1. (001)-oriented monoclinic Sc₃PdGe₃ surface in C2/m, #12, 12.3 Å thick film: DFT-HSE06 electronic DOS in a window of about ±0.2 eV centered on the Fermi energy 0.402 states/eV per atom
2. orthorhombic Hf₄Zr₃Ti in Pmn2₁, #31, W incorporated on the Zr sublattice (site 1 of 2), 1 out of 12: DFT-r2SCAN energy of substitution 1.2 eV
3. tetragonal Bi₂O₂Se (bismuth oxyselenide) in I4/mmm, #139: DFT-HSE06 calculated widest band gap in the vicinity of the Fermi level 1.089 eV, calculated gap between the highest occupied and lowest unoccupied levels 1.089 eV
4. orthorhombic Zr₃Ni₄Ge₂Si₂ in Immm, #71: DFT-r2SCAN compression modulus 172 GPa
5. BaCaAu2 in Fm-3m: PET-MAD-S 1.6 (machine-learned potential) Hill-averaged shear modulus G_H 15.52 GPa, E_VRH 41.44 GPa, elastic constant C11 69.83 GPa, elastic constant C12 28.05 GPa, elastic constant C44 12.69 GPa, isotropic Poisson ratio (VRH) 0.336
6. TiNbO4 in Pmma, (100) surface, 3.9 Å film: DFT (LDA) (remark: doubtful: it includes the strain energy of another functional's geometry) E_surf 0.6 J/m^2
7. tetragonal MoCu in P4/mmm, #123, W incorporated on the Mo sublattice, 1 out of 16: DFT-r2SCAN electronic DOS in a window of about ±0.4 eV centered on the Fermi energy 0.661 states/eV per atom
8. (110)-oriented monoclinic InGa₂AlO₆ surface in C2/c, #15, 13.0 Å thick film: sX-LDA CBM depth below vacuum 4.5 eV
9. AgAl4 in I4/mmm: DFT-PBEsol (remark: doubtful) electronic DOS in a window of about ±0.2 eV centered on the Fermi energy 0.332 states/eV per atom
10. Cu2Al3 in P-3m1, Fe substituting for Cu, 1 in 12: LAK electronic DOS in a window of about ±0.4 eV centered on the Fermi energy 0.243 states/eV per atom
11. (010)-oriented orthorhombic Sc₂Ni₂Zn surface in Immm, #71, 10.2 Å thick film: r²SCAN+rVV10 work function φ 3.9 eV
12. orthorhombic Sr₂PdSn₃ in Fmmm, #69, Li incorporated on the Pd sublattice, 1 out of 4: N12 (remark: doubtful: it includes the strain energy of another functional's geometry) energy of substitution 0.6 eV